Crystal, Space group, Case, Method, Result, experimental value
monoclinic Ti₄Si₃Ge, "P2/m, monoclinic", -, PBE, lattice parameter a 4.364 Å; unit cell dimension b 3.653 Å; unit-cell edge length c 7.589 Å; density ρ 4.796 g/cm^3; mean NN distance 2.619 Å; lattice angle β of the conventional cell 94.48 degrees, -
rock-salt YBi, "Fm3̄m, cubic", -, PBEsol, lattice parameter a 6.236 Å; density ρ 8.158 g/cm^3; mean NN distance 3.118 Å, a = 6.256 Å (NaCl type)
SnGe2Si3N8, Pm, -1.2% biaxial strain in the (010) plane, PBE, lattice parameter a 7.767 Å; unit cell dimension b 3.082 Å; unit-cell edge length c 7.900 Å; density ρ 4.574 g/cm^3; mean NN distance 1.786 Å; shortest bond length from Sn to its first coordination sphere 1.975 Å, -
TaNb2Se6, C2/m, -3% biaxial strain in the (001) plane, PBE+D3(BJ), lattice parameter a 17.36 Å; unit cell dimension b 3.327 Å; unit-cell edge length c 6.226 Å; density ρ 7.764 g/cm^3; mean NN distance 2.563 Å; shortest bond length from Nb to its first coordination sphere 2.556 Å, -
trigonal Cd₂AsCl, "P3m1, trigonal", -1.2% biaxial strain in the (0001) plane, PBE, lattice parameter a 4.454 Å; unit-cell edge length c 7.139 Å; density ρ 4.538 g/cm^3; mean NN distance 2.637 Å; shortest bond length from Cd to its first coordination sphere 2.569 Å; d_max from Cd to its first coordination shell 2.824 Å, -
tetragonal Zr₆Mn₇Ga₈Ge₈, "I4/mmm, tetragonal", -, PBE, lattice parameter a 8.655 Å; unit-cell edge length c 12.45 Å, -
HfTe2, P-3m1, -1.2% uniaxial strain along [0001], PBE+D3(BJ), lattice parameter a 3.889 Å; unit-cell edge length c 6.481 Å; density ρ 8.483 g/cm^3; mean NN distance 2.868 Å; shortest bond length from Hf to its first coordination sphere 2.868 Å; d_max from Hf to its first coordination shell 2.868 Å, "unstrained HfTe2 (CdI2 type, P-3m1): a = 3.951, c = 6.659 Å"
orthorhombic ScTaGa₂As₂, "F222, orthorhombic", +1% biaxial strain in the (100) plane, PBEsol, lattice parameter a 5.055 Å; unit cell dimension b 8.841 Å; unit-cell edge length c 9.055 Å; density ρ 8.456 g/cm^3; mean NN distance 2.686 Å; shortest bond length from Ta to its first coordination sphere 2.715 Å, -
monoclinic TaNbO₅, "Cm, monoclinic", -1.5% biaxial strain in the (001) plane, r²SCAN, lattice parameter a 8.251 Å; unit cell dimension b 6.707 Å; unit-cell edge length c 5.514 Å; density ρ 4.871 g/cm^3; mean NN distance 1.852 Å; shortest bond length from Ta to its first coordination sphere 1.825 Å, -
orthorhombic AuSn₈Sb, "C222, orthorhombic", +1.5% biaxial strain in the (100) plane, PBE, lattice parameter a 6.535 Å; unit cell dimension b 12.76 Å; unit-cell edge length c 6.880 Å; density ρ 7.340 g/cm^3; mean NN distance 2.971 Å; shortest bond length from Sn to its first coordination sphere 2.937 Å, -
rhombohedral MgInAlO₄, "R3m, rhombohedral", +2.4% uniaxial strain along [0001], PBEsol, lattice parameter a 3.263 Å; unit-cell edge length c 25.77 Å; density ρ 4.824 g/cm^3; mean NN distance 1.959 Å; shortest bond length from O to its first coordination sphere 1.884 Å; d_max from O to its first coordination shell 2.188 Å, -
rhombohedral NaMn₂O₃, "R3̄m, rhombohedral", -, PBE+U, lattice parameter a 6.157 Å; unit-cell edge length c 16.66 Å, -